Calculated properties

Within PBE0-D3(BJ)//ωB97X-D3(BJ), the gas-phase reaction CoCp(CO)2 + SiH(OSiH3)3 → CoH(CO)2 + Si(OSiH3)3(cyclo[CHCHCHCHCH]) (second reactant: a molecular model of a hydride; surface modeled: silica) (remark: not checked against measurements; spin-contaminated) is found to have a ΔH‡ (298 K, singlet path, vs. separated reactants) of 187.0 kJ mol⁻¹.
Interstitial Au in wurtzite InN (P63mc) was studied in DD-RSH-CAM (remark: a lower state may be missing; a further charge may be stable; this method missed its lab check), where its highest stable charge state equals 1 e and its minimum stable charge state equals 0.00 e.
Within PBEsol on r²SCAN geometries, a struck Ga lattice atom in cubic GaSb (gallium antimonide) (F-43m, no. 216) (individual trajectory, 144-atom cell, T = 0 K, struck atom bound to 4 Sb atoms and given 13.1 eV of kinetic energy, directed about 3° from [100] and 53° from the direction of a bonding partner, Sb atom 4.7 Å forward along the recoil axis at a lateral offset of 2.0 Å) (remark: not checked against measurements) is found to have a stored defect energy after relaxation of 1.21 eV.
Within r²SCAN with semicore states, a Zn atom (bonded to 4 O at 1.94 to 2.11 Å) in amorphous Ga-Zn oxide (Ga:Zn = 1:5) (defect-free, quenched sample 6) (remark: such values missed their lab check; a learned potential made the glass) is found to have a C_Q (e²qQ/h) of ⁶⁷Zn of -18.7 MHz.
interstitial C near the interface of amorphous Al2O3 on amorphous InGaZn4O7 (2.0 Å into the amorphous Al2O3 from interface 2, bonded to 1 Al + 2 O at charge +2, bonded to 2 Al + 1 O at charge 0) was studied in HISS (remark: one site in one model; shallow levels aren't counted; includes a wider rearrangement of the stack), where its stable charge state across the a-InGaZn<sub>4</sub>O<sub>7</sub> band gap equals 2 e.
Se on P's site next to interstitial H in zinc-blende InP (F-43m) (charge 0, atom: Se with 4 In at 2.68 to 3.13 Å, part of the defect) was studied in r²SCAN ΔSCF (remark: such values missed their lab check, which had only other elements; one k-point can split like atoms by about 0.3 eV), where its Se 3d binding energy minus that of selenium substituting for phosphorus in charge state +1 equals -0.51 eV, its initial-state contribution to the Se 3d core-level shift relative to substitutional Se on the P site in charge state +1 equals -0.51 eV and its final-state relaxation contribution to the Se 3d BE shift (reference: Se on the P sublattice at charge +1) equals 0.00 eV.
Within G0W0@ωB97X-D3(BJ)//ωB97X-D3(BJ), gaseous RuH(CO)3 (name: tricarbonylhydridoruthenium) (remark: not checked against measurements) is found to have a binding energy of occupied level 13 counted down from the HOMO, degenerate levels counted once of 19.3 eV and a binding energy of occupied level 14 counted down from the HOMO, degenerate levels counted once of 35.2 eV.
Zn on Al's site in rhombohedral LaAlO3 (R-3c) (charge -1) was studied in r²SCAN (remark: such values missed their lab check), where its mean initial-state O 1s binding energy shift of 6 atoms at 2.0 Å from the defect centre, relative to the pristine crystal equals -0.32 eV.
Within RPBE, orthorhombic HfO<sub>2</sub> (hafnium oxide) (Pca2<sub>1</sub>, no. 29) (polar orthorhombic, shortest axis b and longest a, shear system (001)[010], other five stress components relaxed) (remark: the same calculation in r2SCAN missed its lab check) is found to have an ideal shear strength (first maximum of the true stress) of 7.41 GPa.
A Si atom (bonded to 3 Si at 2.32 to 2.36 Å and 1 Ge at 2.39 Å; 3.9 Å from the defect's centre; 6.3 Å into the Si0.75Ge0.25 from the interface) at a Ge vacancy (charge -1; spin moment 1 μB; 6.3 Å into the Si0.75Ge0.25 from the interface) in a stack of SiO<sub>2</sub>/Si<sub>0.75</sub>Ge<sub>0.25</sub>(001) stack with the Si<sub>0.75</sub>Ge<sub>0.25</sub> coherently strained to silicon was studied in PBEsol ΔSCF on HSE06 geometries (remark: atoms' shifts narrowly missed their lab check; one small model of the interface; the alloy is an ordered stand-in; the mean of any spin-split line; the frozen core made Si's shifts 12% too large in test molecules), where its ΔBE(Si 2p) vs. the interior average of defect-free Si<sub>0.75</sub>Ge<sub>0.25</sub> equals -0.53 eV.
Within HSE06 ΔSCF, an O atom (bonded to 4 Al at 1.87 to 2.20 Å; 4.7 Å from the defect's centre; 4.0 Å into the amorphous Al2O3 from the interface at the C face (000-1) of 4H-SiC) at an O vacancy (charge +2; 1.8 Å into the amorphous Al2O3 from the interface at the C face (000-1) of 4H-SiC) in a stack of Al2O3 on 4H-SiC(0001) (remark: atoms' shifts narrowly missed their lab check; one small model of the interface; includes a wider rearrangement of the stack; atoms move off their sites) is found to have an O 1s binding energy shift with respect to the same atom without the defect of 1.83 eV.
an isolated In adatom on H-terminated 4H-SiC(0001) (one H per topmost Si) was studied in rev-vdW-DF2 (remark: the same calculation in r2SCAN+rVV10 missed its lab check on barriers), where its E<sub>a</sub> for hopping along the fast-diffusion direction equals 0.018 eV.
Within r²SCAN on HSE06 geometries, Tc on Si's site in β-Si3N4 (P63/m) (charge +1, spin 1, about Cs symmetry, nucleus: Si with 4 N at 1.71 to 1.75 Å, 2.95 Å from the atom with the most spin) is found to have a Voronoi spin population of the atom of 0.011 electrons.
Within B3LYP-D4/C-PCM with no outer waters, the aqueous species Ce(CHO<sub>2</sub>)(H<sub>2</sub>O)<sub>7</sub>²⁺ (dodecahedral, doublet, ligand bound by 1 carboxyl O; ligand, in any protonation state: formate) is found to have a highest normal-mode frequency (harmonic) of 3840 cm⁻¹.
Within r²SCAN ΔSCF, an In atom (with a share of the trapped electrons; neighbours O at 2.15, 2.20, 2.21 and 2.29 Å; nearest metal In at 2.78 Å; 3.07 Å from the defect) at interstitial H (charge -1; as a hydroxyl; nearest metals In at 2.5 Å, In at 2.6 Å, In at 2.7 Å, In at 2.9 Å and In at 3.0 Å) in amorphous In<sub>2</sub>O<sub>3</sub> (a-In<sub>2</sub>O<sub>3</sub>) (remark: not checked against measurements; a learned potential made the glass; it may ionize in a larger cell; metals trap two of the electrons, and in HSE06 such forms are almost never as stable as charge +1; without the cell's charged background, about 0.2 eV higher per unit of positive charge) is found to have an In 3d XPS binding energy shift vs. the mean over In atoms in the defect-free film of -0.27 eV.
Within r²SCAN+rVV10 on rev-vdW-DF2 geometries, an ordered monolayer of the carboxylic acid C11H5F17O2 (R-COOH → RCOO* + H*, R = 1H,1H,2H,2H-perfluorodecyl, H* on a surface anion) on bare TiO<sub>2</sub>(110) in the rutile structure (molecules packed at 3.49 per nm², 2 to a cell) (remark: not checked against measurements; sensitive to the slab's thickness; protons moved, so the layer isn't quite the equation's product) is found to have a reaction energy per molecule relative to the uncoated surface and gas-phase molecules (negative = favorable) of -2.51 eV.
the aqueous cleavage of the Si-O bond of SiF-O at a bridgehead of the cage Si(OSiH2O)3SiH (a cluster model of SiO2) by F⁻ (3 additional explicit H₂O, etchant at 1 mol L⁻¹, alternative pathway (associative) rather than the lowest found) was studied in ωB97M-V/C-PCM//B3LYP-D4 (remark: this method missed its lab check), where its ΔG‡ at 25 °C (maximum rise in G from the reactants or any prior minimum) equals 54.7 kJ mol⁻¹.
the reaction Rh(Cp)* → Rh(cyclo[CCHCHCHCH])* + H* on Al/Rh-terminated RhAl(110) precovered with 2.0 Al(CH3) per nm² (periodic surface cell of 1.01 square nanometres) was studied in rev-vdW-DF2, where its d(C–H) at the transition state for the bond being cleaved equals 1.62 angstrom, its TS imaginary mode frequency with a frozen slab (absolute value) equals 808 cm⁻¹, its q<sub>Bader</sub>(ads) at the TS equals -1.75 e and its change in forward activation energy on including zero-point energy equals -0.18 eV.
A neutral S atom on Si's site in Br-covered Si(001)-2×1 (2.36 nm² cell) was studied in RPBE//r²SCAN+rVV10 (remark: r2SCAN+rVV10 missed its lab check; the dopant has lost some of that site's bonds), where its ΔE<sub>seg</sub> (L9 → L2), <0 favourable equals -0.19 eV.
Within HSE06 on r²SCAN+rVV10 geometries, the planar-constrained layered hexagonal phase of AlN with 8.33% of the cations replaced by Si and 8.33% of the anions by C (σ = 0, single SQS configuration, Al<sub>44</sub>Si<sub>4</sub>C<sub>4</sub>N<sub>44</sub>) (remark: not checked against measurements) is found to have a ΔE relative to wurtzite of 270.3 meV per formula unit.
Within HSE06, the Mg–C complex (Mg<sub>Zr</sub>–C<sub>O</sub>) in baddeleyite (zirconia) (charge -1, spin 1/2, on the O site with 3 Zr at a mean 2.09 Å, about C1 symmetry, nucleus: O with 4 Zr at 2.15 to 2.29 Å, 4.77 Å from the atom with the most spin) (remark: this charge is never the stable one) is found to have an isotropic hyperfine interaction with the oxygen-17 nucleus of -4.25 MHz, an A<sub>dip</sub>(¹⁷O) (A∥ = A<sub>iso</sub> + 2A_dip) of -1.10 MHz, a ¹⁷O quadrupolar coupling constant C<sub>Q</sub> of -0.56 MHz, a η<sub>Q</sub> of 0.70, a Voronoi spin population of the atom of 0.007 electrons and a s-orbital spin population in the atom's PAW sphere of 0.001 electrons.
Within binary-encounter-Bethe (BEB) theory on G0W0 levels//ωB97X-D3(BJ), gaseous B(O)Me (name: methyloxoboron) (remark: this method missed its lab check) is found to have a maximum total electron-impact ionization cross section of 6.04 Å².
A Ga atom (bonded to 4 O; to 5 O without the defect; 2.51 Å from the defect) at an O vacancy holding one H (charge +1; as H on metal; the missing O was bonded to 2 In, 1 Ga and 1 Zn; nearest metals Zn at 2.0 Å, In at 2.2 Å, In at 2.3 Å, Ga at 2.5 Å and In at 3.3 Å) in amorphous phase of In-Ga-Zn-O with 1:2:1 cation stoichiometry was studied in HSE06 on r²SCAN geometries (remark: such values missed their lab check; a learned potential made the glass), where its ⁷¹Ga quadrupole coupling constant (C_Q) equals 13.2 MHz.
The Mn-Si complex formed by replacing two Cu atoms with one Mn and one Si in cubic Cu (copper) (Fm-3m, no. 225) (3.59 Å pair in a 108-site cell, parent sites 3.57 Å apart, 4 host atoms common to both first shells) was studied in PBEsol on rescaled r²SCAN geometries (remark: the same calculation in r2SCAN missed its lab check on indium's pairs in Cu and Ag), where its binding energy E<sub>b</sub> (positive values indicate an attractive interaction) equals -0.005 eV.